Computed values

Calculations on Ca4MgAu5 (space group P4/mmm, #123) with r2SCAN yield an interband ε2 (3 eV) of 4.8 and an interband ε2 (5 eV) of 5.0. Calculations on CuSc6Se5 (space group C2/m, #12) with r2SCAN yield an interband ε2 (0.5 eV) of 31, an interband ε2 (0.75 eV) of 29, an interband ε2 (1 eV) of 25, an interband ε2 (1.25 eV) of 18, an interband ε2 (1.5 eV) of 13 and an interband ε2 (2 eV) of 7.3.